DFT results

amorphous indium-zinc oxide (2:1 In:Zn), O atom (bonded to 4 In; to 3 In and 1 Zn without the defect; 3.45 Å from the defect) at an O vacancy holding one H (charge -1; as H on metal; the missing O was bonded to 2 In and 1 Zn; nearest metals In at 1.4 Å, In at 2.0 Å, Zn at 3.1 Å, Zn at 3.2 Å and In at 3.7 Å)
functional: r²SCAN
remark: not checked against measurements; a learned potential made the glass; metals trap two of the electrons, and in HSE06 such forms are almost never as stable as charge +1; includes a lasting rearrangement of the glass; without the cell's charged background, about 0.2 eV higher per unit of positive charge; with the core hole its sign may differ
O 1s BE shift (initial state only) vs. mean O BE of the defect-free film: -0.17 eV
O 1s binding energy shift without final-state effects, relative to the same atom in the absence of the defect: -0.02 eV

amorphous indium-zinc oxide (1:5 In:Zn), O atom (bonded to 1 In and 3 Zn; 2.84 Å from the defect) at interstitial H (charge -1; as a hydroxyl; nearest metals Zn at 2.5 Å, Zn at 2.6 Å, Zn at 2.6 Å, Zn at 2.7 Å and In at 2.7 Å)
functional: r²SCAN
remark: not checked against measurements; a learned potential made the glass; it may ionize in a larger cell; metals trap two of the electrons, and in HSE06 such forms are almost never as stable as charge +1; includes a lasting rearrangement of the glass; without the cell's charged background, about 0.2 eV higher per unit of positive charge; with the core hole its sign may differ
O 1s BE shift (initial state only) vs. mean O BE of the defect-free film: 0.02 eV
O 1s binding energy shift without final-state effects, relative to the same atom in the absence of the defect: -0.01 eV

amorphous In-Ga-Zn oxide (In:Ga:Zn = 2:3:1), O atom (bonded to 1 In and 2 Ga; to 2 In and 2 Ga without the defect; 3.48 Å from the defect) at interstitial H (charge +1; as a hydroxyl; nearest metals Ga at 2.5 Å, In at 2.6 Å, Ga at 2.7 Å, In at 2.9 Å and Ga at 2.9 Å)
functional: r²SCAN
remark: not checked against measurements; a learned potential made the glass; without the cell's charged background, about 0.2 eV higher per unit of positive charge; with the core hole its sign may differ
O 1s BE shift (initial state only) vs. mean O BE of the defect-free film: 0.78 eV
O 1s binding energy shift without final-state effects, relative to the same atom in the absence of the defect: 0.01 eV

amorphous InGaZnO_x (In/Ga/Zn molar ratio 4/1/1), O atom (bonded to 2 In and 2 Ga; 2.70 Å from the defect) at an O vacancy (charge 0; the missing O was bonded to 2 In and 1 Ga; nearest metals Ga at 1.6 Å, In at 1.8 Å, In at 2.5 Å, In at 3.3 Å and In at 3.5 Å)
functional: r²SCAN
remark: not checked against measurements; a learned potential made the glass; with the core hole its sign may differ
O 1s BE shift (initial state only) vs. mean O BE of the defect-free film: 0.34 eV
O 1s binding energy shift without final-state effects, relative to the same atom in the absence of the defect: -0.07 eV

amorphous indium-gallium oxide (2:1 In:Ga), O atom (bonded to 3 In and 1 Ga; 3.07 Å from the defect) at an O vacancy holding one H (charge -1; as H on metal; the missing O was bonded to 2 In and 1 Ga; nearest metals In at 1.6 Å, Ga at 1.8 Å, In at 2.2 Å, In at 3.5 Å and In at 3.5 Å)
functional: r²SCAN
remark: not checked against measurements; a learned potential made the glass; it may ionize in a larger cell; metals trap two of the electrons, and in HSE06 such forms are almost never as stable as charge +1; without the cell's charged background, about 0.2 eV higher per unit of positive charge; with the core hole its sign may differ
O 1s BE shift (initial state only) vs. mean O BE of the defect-free film: 0.45 eV
O 1s binding energy shift without final-state effects, relative to the same atom in the absence of the defect: -0.05 eV

amorphous indium-gallium oxide (1:2 In:Ga), O atom (bonded to 1 In and 2 Ga; 2.86 Å from the defect) at an O vacancy holding one H (charge +1; as H on metal; the missing O was bonded to 1 In and 2 Ga; nearest metals Ga at 1.9 Å, In at 2.2 Å, Ga at 2.3 Å, Ga at 3.1 Å and Ga at 3.7 Å)
functional: r²SCAN
remark: not checked against measurements; a learned potential made the glass; without the cell's charged background, about 0.2 eV higher per unit of positive charge; with the core hole its sign may differ
O 1s BE shift (initial state only) vs. mean O BE of the defect-free film: 0.31 eV
O 1s binding energy shift without final-state effects, relative to the same atom in the absence of the defect: 0.04 eV

amorphous In-Ga-Zn oxide (In:Ga:Zn = 1:4:1), O atom (bonded to 1 In and 2 Ga; 3.58 Å from the defect) at an O vacancy holding two H (charge +2; as one H on metal and a hydroxyl; the missing O was bonded to 1 In, 1 Ga and 2 Zn; nearest metals Zn at 1.9 Å, Zn at 2.0 Å, Ga at 2.2 Å, In at 2.4 Å and Ga at 3.5 Å)
functional: r²SCAN
remark: not checked against measurements; a learned potential made the glass; the structure isn't a minimum in HSE06; without the cell's charged background, about 0.2 eV higher per unit of positive charge; with the core hole its sign may differ
O 1s BE shift (initial state only) vs. mean O BE of the defect-free film: -0.16 eV
O 1s binding energy shift without final-state effects, relative to the same atom in the absence of the defect: -0.28 eV

amorphous InGaZnO_x (In/Ga/Zn molar ratio 5/1/3), O atom (bonded to 4 In; 2.69 Å from the defect) at an O vacancy holding one H (charge +1; as H on metal; the missing O was bonded to 4 In; nearest metals In at 2.0 Å, In at 2.0 Å, In at 2.3 Å, In at 3.6 Å and In at 3.6 Å)
functional: r²SCAN
remark: not checked against measurements; a learned potential made the glass; without the cell's charged background, about 0.2 eV higher per unit of positive charge; with the core hole its sign may differ
O 1s BE shift (initial state only) vs. mean O BE of the defect-free film: 0.18 eV
O 1s binding energy shift without final-state effects, relative to the same atom in the absence of the defect: 0.27 eV

amorphous indium-gallium oxide (1:5 In:Ga), O atom (bonded to 3 Ga; 2.90 Å from the defect) at an O vacancy holding one H (charge +1; as H on metal; the missing O was bonded to 4 Ga; nearest metals Ga at 1.9 Å, Ga at 2.2 Å, Ga at 2.3 Å, Ga at 2.5 Å and Ga at 3.3 Å)
functional: r²SCAN
remark: not checked against measurements; a learned potential made the glass; without the cell's charged background, about 0.2 eV higher per unit of positive charge; with the core hole its sign may differ
O 1s BE shift (initial state only) vs. mean O BE of the defect-free film: 0.19 eV
O 1s binding energy shift without final-state effects, relative to the same atom in the absence of the defect: 0.42 eV

amorphous gallium-zinc oxide (5:1 Ga:Zn), O atom (bonded to 2 Ga and 1 Zn; 3.11 Å from the defect) at an O vacancy (charge +2; the missing O was bonded to 3 Ga; nearest metals Ga at 1.8 Å, Ga at 1.9 Å, Ga at 2.6 Å, Ga at 3.2 Å and Ga at 3.3 Å)
functional: r²SCAN
remark: not checked against measurements; a learned potential made the glass; includes a lasting rearrangement of the glass; without the cell's charged background, about 0.2 eV higher per unit of positive charge; with the core hole its sign may differ
O 1s BE shift (initial state only) vs. mean O BE of the defect-free film: -0.39 eV
O 1s binding energy shift without final-state effects, relative to the same atom in the absence of the defect: -0.10 eV

amorphous In-Ga-Zn oxide (In:Ga:Zn = 1:2:1), O atom (bonded to 2 In and 2 Zn; 3.72 Å from the defect) at interstitial H (charge +1; as a hydroxyl; nearest metals Ga at 2.4 Å, Ga at 2.5 Å, In at 2.6 Å, Ga at 2.7 Å and In at 3.0 Å)
functional: r²SCAN
remark: not checked against measurements; a learned potential made the glass; without the cell's charged background, about 0.2 eV higher per unit of positive charge; with the core hole its sign may differ
O 1s BE shift (initial state only) vs. mean O BE of the defect-free film: -0.38 eV
O 1s binding energy shift without final-state effects, relative to the same atom in the absence of the defect: 0.07 eV

amorphous gallium-zinc oxide (1:1 Ga:Zn), O atom (of a hydroxyl; neighbours Zn at 1.92 Å (which has 3 O), Zn at 1.96 Å (4 O), Zn at 2.38 Å (6 O); H at 0.977 Å; 0.98 Å from the defect) at interstitial H (charge -1; as a hydroxyl; nearest metals Zn at 2.4 Å, Zn at 2.5 Å, Ga at 2.6 Å, Ga at 2.7 Å and Zn at 2.7 Å)
functional: r²SCAN
remark: not checked against measurements; a learned potential made the glass; metals trap two of the electrons; includes a lasting rearrangement of the glass; without the cell's charged background, about 0.2 eV higher per unit of positive charge; with the core hole its sign may differ
O 1s BE shift (initial state only) vs. mean O BE of the defect-free film: -0.45 eV
O 1s binding energy shift without final-state effects, relative to the same atom in the absence of the defect: -0.36 eV

In2O3 in the amorphous phase, O atom (bonded to 4 In; 3.10 Å from the defect) at an O vacancy holding two H (charge +2; as one H on metal and a hydroxyl; the missing O was bonded to 4 In; nearest metals In at 2.1 Å, In at 2.1 Å, In at 2.4 Å, In at 2.6 Å and In at 3.5 Å)
functional: r²SCAN
remark: not checked against measurements; a learned potential made the glass; without the cell's charged background, about 0.2 eV higher per unit of positive charge; with the core hole its sign may differ
O 1s BE shift (initial state only) vs. mean O BE of the defect-free film: 1.15 eV
O 1s binding energy shift without final-state effects, relative to the same atom in the absence of the defect: 0.33 eV

amorphous In-Ga-Zn oxide (In:Ga:Zn = 2:1:3), O atom (neighbours Ga at 1.84 Å (which has 4 O), Zn at 2.13 Å (4 O), In at 2.24 Å (5 O), In at 2.57 Å (6 O); 2.79 Å from the defect) at an O vacancy holding one H (charge +1; as H on metal; the missing O was bonded to 1 Ga and 3 Zn; nearest metals Zn at 1.8 Å, Zn at 2.0 Å, Zn at 2.3 Å, Ga at 2.9 Å and Zn at 3.4 Å)
functional: r²SCAN
remark: not checked against measurements; a learned potential made the glass; without the cell's charged background, about 0.2 eV higher per unit of positive charge; with the core hole its sign may differ
O 1s BE shift (initial state only) vs. mean O BE of the defect-free film: 0.25 eV
O 1s binding energy shift without final-state effects, relative to the same atom in the absence of the defect: 0.29 eV

amorphous InGaZnO_x (In/Ga/Zn molar ratio 5/1/6), O atom (bonded to 1 In and 3 Zn; 3.77 Å from the defect) at an O vacancy with one H 2.6 Å away (charge -1; as H on metal; the missing O was bonded to 2 In and 2 Zn; the metals nearest to the vacant site are In at 1.6 Å, In at 1.9 Å, Zn at 2.6 Å, Zn at 2.7 Å and Zn at 2.9 Å)
functional: r²SCAN
remark: not checked against measurements; a learned potential made the glass; it may ionize in a larger cell; metals trap two of the electrons, and in HSE06 such forms are almost never as stable as charge +1; without the cell's charged background, about 0.2 eV higher per unit of positive charge; with the core hole its sign may differ
O 1s BE shift (initial state only) vs. mean O BE of the defect-free film: -0.30 eV
O 1s binding energy shift without final-state effects, relative to the same atom in the absence of the defect: 0.15 eV

amorphous In-Ga-Zn oxide (In:Ga:Zn = 3:1:1), O atom (bonded to 2 In and 1 Zn; to 2 In and 2 Zn without the defect; 3.37 Å from the defect) at an O vacancy (charge 0; the missing O was bonded to 2 In and 2 Zn; nearest metals Zn at 1.5 Å, In at 1.9 Å, In at 2.3 Å, Zn at 2.3 Å and Zn at 3.5 Å)
functional: r²SCAN
remark: not checked against measurements; a learned potential made the glass; it may ionize in a larger cell; with the core hole its sign may differ
O 1s BE shift (initial state only) vs. mean O BE of the defect-free film: -0.26 eV
O 1s binding energy shift without final-state effects, relative to the same atom in the absence of the defect: -0.16 eV